Simulation summary

Calculations on Ni substituting for Ta in TaSi2 (P3212) (1 in 9) with r2SCAN meta-GGA (remark: doubtful: the result may have an error that comes from the set-up or the analysis) yield a mean distance from the doped site to its 10 nearest neighbours of 2.649 Å.

With r2SCAN meta-GGA, we obtain for a Hf$_\text{Ba}$ center in CaC2-type BaO$_{2}$ (on 1 of 16 sublattice sites) (remark: doubtful: the cells may differ in a second way, such as a distortion that only some of them made, so their differences needn't come from the stated change) a mean distance from the doped site to its 10 nearest neighbours of 2.527 Å.

With r2SCAN meta-GGA, we obtain for Pb substituting for In in In2GaAlTe4 (I-42m) (1 in 8) (remark: doubtful: the cell's symmetry or starting geometry may have kept it from a lower structure) a mean distance from the doped site to its 10 nearest neighbours of 3.574 Å.

Calculations on Pb substituting for In (next to 2 In and 8 Sb) in In6AsSb5 (P4mm) (1 in 12) with r2SCAN meta-GGA (remark: doubtful: the result may have an error that comes from the set-up or the analysis) yield a mean distance from the doped site to its 10 nearest neighbours of 3.506 Å.

Calculations on a Ca$_\text{In}$ center (10-fold site) in tetragonal InTe (I4/mcm, #140) (on 1 of 16 sublattice sites) with r2SCAN meta-GGA (remark: doubtful: the cell's symmetry or starting geometry may have kept it from a lower structure) yield a mean distance from the doped site to its 10 nearest neighbours of 3.567 Å.

Calculations on Gd substituting for La in La2Cu2O5 (Pbam) (1 in 8) with DFT (PBEsol) (remark: doubtful: the result may have an error that comes from the set-up or the analysis) yield a mean distance from the doped site to its 10 nearest neighbours of 2.592 Å.